DFT results

Task: estimate the r2SCAN+rVV10 result for the reaction [S]* + SiH(NMe2)3 → NMe2* + [S]SiH(NMe2)2* (SiH(NMe2)3 = tris(dimethylamino)silane) at a full inhibitor layer of butanethiol (bound by BuSH → C4H9* + S* + ½ H2; 2.7 per nm²) on clean W(110) (lateral cell area: 1.48 nm²) (remark: an unconfirmed saddle).
Answer: length of the reacting Si–S bond in the transition-state structure 2.52 Å, length of the reacting Si–N bond in the transition-state structure 2.63 Å and length of the reacting N–W bond in the transition-state structure 2.24 Å